First-principles data

formula & space group & system & theory & remark & result \\
\hline
A15 AlV$_3$ & - & substitutional silver on the aluminum site (Ag$_{\mathrm{Al}}$), 25% Ag doping & PBEsol & - & electronic DOS in a window of about ±0.4 eV centered on the Fermi energy 1.278 states/eV per atom; total magnetic moment per cell 0.000 μ_B; maximum site-projected spin moment 0.000 μ_B \\
Pd3AuIn & Cmcm & - & PBEsol & - & electronic DOS in a window of about ±0.2 eV centered on the Fermi energy 0.459 states/eV per atom; G$_{VRH}$ 41.09 GPa; E$_{Hill}$ 113.5 GPa; Hill-averaged Poisson ratio 0.381; longitudinal acoustic velocity (polycrystalline average) 4.085 km s⁻¹; transverse sound velocity v$_t$ of the polycrystalline aggregate 1.790 km s⁻¹ \\
terbium hexaboride & Pm-3m & - & PBEsol & doubtful & electronic DOS in a window of about ±0.4 eV centered on the Fermi energy 0.943 states/eV per atom \\
Y3Co2 & P-3m1 & (10-10) surface, 11.9 Å film & PBEsol & - & workfunction 3.33 eV \\
Pb$_2$AlLiO$_6$ & R3 & neutral lead vacancy (V$_{\mathrm{Pb}}$) (site 1 of 2), 40 atoms per supercell, pure elements as reference & LAK & doubtful: it includes the strain energy of another functional's geometry & E$_{form}$ 8.41 eV \\
FrNbF6 & R-3 & (11-20) surface, 8.1 Å film & HSE06 & - & theoretical band-gap energy 7.63 eV \\
GaPtZr$_4$ & I422 & (100) slab, 13.3 Å slab & r²SCAN & - & electronic DOS in a window of about ±0.2 eV centered on the Fermi energy 1.067 states/eV per atom \\
AlGaPSb & P2/m & - & PBEsol & without LO-TO splitting & highest Γ-point phonon frequency 402 cm-1 \\
W$_2$Ta$_2$S$_7$Se & Cm & free-standing 2D crystal, 1 ML & MACE-MPA-0 (machine-learned potential) & doubtful: it includes the strain energy of another functional's geometry & ΔH$_f$ -0.91 eV/atom \\
V4Cr3 & Cm & - & r²SCAN & - & unit-cell edge length a 9.247 Å; lattice constant b 2.895 Å; c lattice constant 6.509 Å; volumetric mass density 6.923 g/cm³; mean distance to the closest neighbouring atom 2.478 Å; cell angle beta (conventional cell) 97.98 deg \\
SnGa$_3$La$_4$ & Pmm2 & - & r²SCAN & - & unit-cell edge length a 4.297 Å; lattice constant b 4.673 Å; c lattice constant 11.66 Å \\
BaCaAu2 & P4/mmm & - & r2SCAN+D4 & - & mean atomic volume 27.0 Å³ per atom \\
silver indium sulfide & Pmn2$_1$ & (100) slab, 8.2 Å slab & r²SCAN & - & γ$_{surf}$ 0.32 J/m2 \\
AlRuLa$_2$O$_6$ & R-3 & (11-20) slab, 8.3 Å slab & r²SCAN & - & γ$_{surf}$ 1.34 J/m2 \\
AuCa$_2$O$_2$Cl & R-3m & - & HSE06 & - & mean atomic volume 19.1 Å³ per atom \\
D019 Co$_3$Mo & - & - & optB86b-vdW & - & electronic DOS in a window of about ±0.4 eV centered on the Fermi energy 0.964 states/eV per atom; near-E$_F$ spin polarization -2.37 %; maximum site-projected spin moment 0.369 μ_B \\